{"compound": "ScTaV4", "space_group": "F-43m", "method": "DFT (PBE)", "theoretical band gap E_g [eV]": 0.00}
{"compound": "CuAgO", "space_group": "Cmme", "system": "+1.2% [001] uniaxial strain", "method": "DFT (PBE)", "min. optical phonon freq. at Γ (imag. as negative) [1/cm]": 28.38}